[r²SCAN] low-density a-InGaZnO₄ (ρ = 4.75 g/cm³), O atom (bonded to 1 In and 2 Zn; 2.83 Å from the defect) at interstitial H (charge -1; as a hydroxyl; nearest metals Ga at 2.4 Å, Zn at 2.6 Å, In at 2.8 Å, Zn at 3.3 Å and Zn at 3.4 Å) (remark: not checked against measurements; a learned potential made the glass; metals trap two of the electrons, and in HSE06 such forms are almost never as stable as charge +1; includes a lasting rearrangement of the glass; without the cell's charged background, about 0.2 eV higher per unit of positive charge; with the core hole its sign may differ): initial-state chemical shift of the O 1s binding energy from its mean in the defect-free film = -0.52 eV, initial-state ΔBE(O 1s) vs. the same atom without the defect = -0.21 eV
[rev-vdW-DF2//r2SCAN+rVV10] amorphous SiO₂ with 4.1 OH per 100 Å² of surface, trichloro(cyclopentadienyl)hafnium adsorbed on a full inhibitor layer of bis(dimethylamino)dimethylsilane (bound by SiMe2(NMe2)2 + H* → SiC4H12N* + C2H7N; 2.1 per nm²), less one molecule per cell,, 1.45 nm² supercell (remark: not checked against measurements; one patch of a glass that a learned potential made; the reference layer relaxed to a lower form; the slab has a lower form): non-dissociative adsorption energy (negative if bound) = -0.67 eV